HfTi4Se5Te5 (space group P3m1) by vdW-DF-cx → density of states N(E) averaged over approximately EF ± 0.4 eV 0.484 states/eV per atom